Simulation summary

Compound, Symmetry, Theory, Result
Hf₄ZrN₄, I4/m, DFT-r2SCAN, plasma frequency 4.47 eV; rms Fermi velocity 4.93 ×10⁵ m/s; resistivity times mean free path 13.3 ×10⁻¹⁶ Ω m²; lowest plasma frequency 4.08 eV; highest plasma frequency 4.66 eV; resistivity times mean free path along best axis 12.4 ×10⁻¹⁶ Ω m²
Hf₂Ni₃As₃, Pnma, DFT-r2SCAN, plasma frequency 2.35 eV; rms Fermi velocity 2.62 ×10⁵ m/s; resistivity times mean free path 24.9 ×10⁻¹⁶ Ω m²; lowest plasma frequency 2.18 eV; highest plasma frequency 2.64 eV; resistivity times mean free path along best axis 20.2 ×10⁻¹⁶ Ω m²
Zn₃Ga₈, Pm3̄m, DFT-r2SCAN, plasma frequency 7.40 eV; rms Fermi velocity 11.2 ×10⁵ m/s; resistivity times mean free path 10.5 ×10⁻¹⁶ Ω m²
Mn₂CrVTe₆, R3, r2SCAN+rVV10, plasma frequency 1.29 eV; rms Fermi velocity 2.31 ×10⁵ m/s; resistivity times mean free path 79.4 ×10⁻¹⁶ Ω m²; lowest plasma frequency 1.13 eV; highest plasma frequency 1.55 eV; resistivity times mean free path along best axis 58.0 ×10⁻¹⁶ Ω m²
potarite (PdHg), P4/mmm, DFT-r2SCAN, plasma frequency 6.69 eV; rms Fermi velocity 11.1 ×10⁵ m/s; resistivity times mean free path 12.6 ×10⁻¹⁶ Ω m²; lowest plasma frequency 5.94 eV; highest plasma frequency 7.97 eV; resistivity times mean free path along best axis 9.48 ×10⁻¹⁶ Ω m²
Ca₂Pt₅Ag₅, Pmmm, DFT-r2SCAN, plasma frequency 4.48 eV; rms Fermi velocity 6.77 ×10⁵ m/s; resistivity times mean free path 17.5 ×10⁻¹⁶ Ω m²; lowest plasma frequency 4.12 eV; highest plasma frequency 4.72 eV; resistivity times mean free path along best axis 15.9 ×10⁻¹⁶ Ω m²
SrPdSn₂Ge, I4mm, DFT-r2SCAN, plasma frequency 4.13 eV; rms Fermi velocity 7.28 ×10⁵ m/s; resistivity times mean free path 22.6 ×10⁻¹⁶ Ω m²; lowest plasma frequency 3.67 eV; highest plasma frequency 4.33 eV; resistivity times mean free path along best axis 21.5 ×10⁻¹⁶ Ω m²
Ti₂F₁₃, P1̄, r2SCAN+rVV10, plasma frequency 0.24 eV; rms Fermi velocity 0.25 ×10⁵ m/s; resistivity times mean free path 232 ×10⁻¹⁶ Ω m²; lowest plasma frequency 0.09 eV; highest plasma frequency 0.33 eV; resistivity times mean free path along best axis 133 ×10⁻¹⁶ Ω m²
HfCoPdAl, F4̄3m, DFT-r2SCAN, plasma frequency 2.87 eV; rms Fermi velocity 3.69 ×10⁵ m/s; resistivity times mean free path 24.4 ×10⁻¹⁶ Ω m²
Y₂MgCo₂, Immm, DFT-r2SCAN, plasma frequency 1.96 eV; rms Fermi velocity 2.36 ×10⁵ m/s; resistivity times mean free path 33.9 ×10⁻¹⁶ Ω m²; lowest plasma frequency 1.63 eV; highest plasma frequency 2.25 eV; resistivity times mean free path along best axis 28.2 ×10⁻¹⁶ Ω m²
Fe₃NiRh₁₂, P4/mmm, DFT-r2SCAN, plasma frequency 4.27 eV; rms Fermi velocity 3.22 ×10⁵ m/s; resistivity times mean free path 9.67 ×10⁻¹⁶ Ω m²; lowest plasma frequency 3.59 eV; highest plasma frequency 4.57 eV; resistivity times mean free path along best axis 8.57 ×10⁻¹⁶ Ω m²
Ba₂AgPuS₅, Cmc2₁, r2SCAN+rVV10, plasma frequency 1.28 eV; rms Fermi velocity 1.73 ×10⁵ m/s; resistivity times mean free path 60.0 ×10⁻¹⁶ Ω m²; lowest plasma frequency 0.37 eV; highest plasma frequency 1.79 eV; resistivity times mean free path along best axis 31.5 ×10⁻¹⁶ Ω m²